Crystal, Space group, Functional, Result
In4As3Se, I-42m, r2SCAN+rVV10, "optical dielectric constant (real part, 633 nm) 7.6; imaginary permittivity ε″ at 633 nm 0.35"
C14H12B2O4, "P21/c, monoclinic", r2SCAN+rVV10, elastic stiffness C46 0.4 GPa
CsGaSe3, P21/c, r2SCAN+rVV10, elastic stiffness C11 22.7 GPa; elastic stiffness C12 10.4 GPa; elastic stiffness C13 9.7 GPa; elastic stiffness C22 28.4 GPa; elastic stiffness C23 9.4 GPa; elastic stiffness C33 28.3 GPa
Mo1 Nb5 Ta4, "P4/mmm, tetragonal", r2SCAN meta-GGA, "optical dielectric constant (real part, 633 nm) -1.3; imaginary permittivity ε″ at 633 nm 17"